| Formula | Space group | Case | Functional | Remark | Result |
|---|---|---|---|---|---|
| a-Si3N4 with 4.3 NH2/nm² and 4.3 NH/nm² | - | (benzene)(1,3-cyclohexadiene)ruthenium adsorbed on a full inhibitor layer of acetic acid (bound by AcOH + NH2* → C2H3O2* + NH3; 4.3 per nm²), less one molecule per cell,, surface cell area 1.16 nm², p = 10 Pa | transition-state theory on HSE06-D3(BJ)//r2SCAN+rVV10 | not checked against measurements; one patch of a glass that a learned potential made; the slab has a lower form; with estimated vibrations | common logarithm of the fraction of sites occupied by the intact molecule at equilibrium at 250 °C, disregarding reactions -6.7 |
| antiparallel bilayer of MoSi2N4 in AbBcBbA BaAcAaB stacking | - | stacking sequence read from the bottom up, capital letters denote anions | rev-vdW-DF2 | not checked against measurements | vacuum-aligned VBM (upper-side vacuum) -5.528 eV; conduction band edge Ec relative to the vacuum level on the upper side -3.831 eV |
| H-transfer step from adsorbed CHCCHC to the Co(0001) surface, CHCCHC* → CCHCC* + H* | - | - | harmonic transition-state theory on optB88-vdW//rev-vdW-DF2 | the same calculation in rev-vdW-DF2 missed its lab check on barriers | log10(kf/s⁻¹) at 200 °C 2.2; log10(kf/s⁻¹) at 300 °C 4.2; log10(kf/s⁻¹) at 400 °C 5.6; log10 of the reverse rate constant in s⁻¹ at 300 °C, per site at unit coverages 6.6 |
| non-crystalline In–Ga–Zn oxide with [In]:[Ga]:[Zn] = 5:1:3 | - | In atom (with a share of the trapped electrons; neighbours O at 2.12, 2.27, 2.29, 2.34 and 2.36 Å; nearest metal Zn at 2.84 Å; 2.01 Å from the defect) at an O vacancy (charge 0; the missing O was bonded to 3 In; nearest metals In at 2.0 Å, Zn at 2.2 Å, In at 2.4 Å, In at 2.5 Å and In at 2.9 Å) | LAK ΔSCF on r2SCAN geometries | not checked against measurements; a learned potential made the glass; the structure isn't a minimum in HSE06; it may ionize in a larger cell | EB(In 3d) − ⟨EB(In 3d, defect-free film)⟩ -0.67 eV |
| reaction SbOBr2(g) → SbOBr(g) + Br(g) | - | - | B2GP-PLYP-D3(BJ)//ωB97X-D3(BJ) | not checked against measurements | 0 K bond dissociation energy 0.97 eV |
| reaction of HOCl with GeH2(SiH3)2 in water to give HCl and GeH2(SiH3)(OSiH3) | - | undissociated species, c = 1 mol/L, pure H2O as implicit solvent only | DLPNO-CCSD(T)/CBS//B3LYP-D4 plus ωB97M-V/SMD solvation | checked against only a few measurements | ΔrG(25 °C) -333.9 kJ/mol |
| orthorhombic nickel monosilicide (NiSi) | Pnma | S hopping between interstitial positions, parallel to [010], the direction of highest diffusivity, in 1 bar H2S + 1 bar H2, treated as a dilute solid solution with no compound phases, at equilibrium S replaces one Ni and pushes it off its site | r2SCAN + harmonic transition-state theory | not checked against measurements; the small cell strains the saddle, raising its energy; the barrier within one plane is at rougher settings; one saddle of the network is mostly a move of host atoms, with an assumed prefactor; an unconverged hop may be higher; a lower path may have been missed | log10 permeability in atoms/(m·s) at 100 °C -50.6; log10 permeability in atoms/(m·s) at 400 °C -19.4; log10 permeability in atoms/(m·s) at 800 °C -4.9 |
| H–Si(100)-2×1 (two H per dimer, one on each Si) | - | ordered monolayer of the alkene C13H27N (Si-H* + R-CH=CH2 → Si-CH2CH2R*, R = 11-aminoundecyl), molecules packed at 3.38 per nm², 2 to a cell | r2SCAN+rVV10 on rev-vdW-DF2 geometries | not checked against measurements | reaction energy per molecule relative to the uncoated surface and gas-phase molecules (negative = favorable) -2.55 eV |
| F-transfer step from adsorbed ZnF2 to the Ru(0001) surface, ZnF2* → ZnF* + F* | - | - | RPBE//rev-vdW-DF2 | this method puts whole depositions too far uphill | energy of reaction with all species adsorbed separately -0.24 eV |
| amorphous In-Ga-Zn oxide (In:Ga:Zn = 2:3:1) | - | H atom (no metal; nearest O at 2.27 and 2.44 Å; H at 0.748 Å) at an O vacancy holding two H (charge +1; as H2; the missing O was bonded to 1 In, 2 Ga and 1 Zn; nearest metals Ga at 2.1 Å, Ga at 2.3 Å, In at 2.4 Å, Zn at 2.8 Å and Ga at 3.4 Å) | HSE06 on r2SCAN geometries | a learned potential made the glass; this form is never the stable one in HSE06 | spin-up minus spin-down s-electron count in the atomic PAW sphere 0.005 electrons |
| non-crystalline Ta2O5 with 4.7 surface OH groups per square nanometer | - | H2O adsorbed on a full inhibitor layer of aniline (bound by aniline + OH* → C6H6N* + H2O; 3.9 per nm²), 1.27 nm² surface unit cell | r2SCAN+rVV10 | one patch of a glass that a learned potential made; the slab has a lower form | change in surface dipole moment per simulation cell upon adsorption (positive when its positive end faces outward) 0.16 e Å; ΔE_ZPE of adsorption 0.10 eV; harmonic adsorption entropy at 250 °C and 1 bar -145 J/(mol K) |
| amorphous HfO2 with 6.7 OH per nm² | - | reaction OH* + BuPO3H2 → O2P(OH)Bu* + H2O (BuPO3H2 = butylphosphonic acid), 1.19 nm² cell, gas at 10 Pa | transition-state theory on ωB97M-V//r2SCAN+rVV10 | r2SCAN+rVV10 missed its lab check on sticking probabilities; a higher saddle may lie on the way; a lower path may exist; one patch of a glass that a learned potential made; with estimated vibrations | common logarithm of the net per-site reaction rate in s⁻¹ at 150 °C, competition from other reactions ignored 4.3; common logarithm of the net per-site reaction rate in s⁻¹ at 250 °C, competition from other reactions ignored 4.3; common logarithm of the net per-site reaction rate in s⁻¹ at 350 °C, competition from other reactions ignored 4.3; common logarithm of the net per-site reaction rate in s⁻¹ at 450 °C, competition from other reactions ignored 4.2 |
| cubic elemental rhodium (Rh) | Fm-3m | (111)[11-2] shear test under a steady hydrostatic tensile preload of 2 GPa, otherwise free to deform, stress and strain zeroed after preloading | DFT-r2SCAN | - | strain enthalpy ΔH at shear strain γ = 1.4% 1.2 meV per atom; strain enthalpy ΔH at shear strain γ = 3.5% 7.2 meV per atom; strain enthalpy ΔH at shear strain γ = 7% 27.4 meV per atom; strain enthalpy ΔH at shear strain γ = 10.5% 57.5 meV per atom; strain enthalpy ΔH at shear strain γ = 12.2% 74.9 meV per atom; strain enthalpy ΔH at shear strain γ = 14% 93.0 meV per atom |
| an isolated pair of neutral Tc and Sb atoms | - | lowest electronic state found, spin-unrestricted | scalar-relativistic Hartree-Fock | unlike r2SCAN's | number of spin-up minus spin-down electrons with the atoms 2 Å apart 4 |
| gas-phase dissociative electron attachment e⁻ + Ti(OtBu)2 → Ti(OtBu) + OtBu⁻ | - | - | ωB97M-V//ωB97X-D3(BJ) | not checked against measurements; a ground state's spin is unsure | reaction threshold energy from thermochemistry at 0 K 3.16 eV |
| initially bare Mo(100), after adsorbing 20.2 Cl per nm² | - | reaction HCl(g) → Cl(surface) + 1/2 H2(g), 0.79 nm² cell | RPBE//r2SCAN+rVV10 | r2SCAN+rVV10 missed its lab check; a rebuilt layer, which a real surface needn't reach; its electronic state is in doubt; r2SCAN+rVV10's magnetism here may be an artefact | average ΔE of reaction over the coverage range from zero to the present coverage -0.51 eV |